Simulation summary

formula & symmetry & theory & theoretical band gap E$_{g}$ [eV] \\
\hline
YMgAl4 & F-43m & PBEsol & 0.00 \\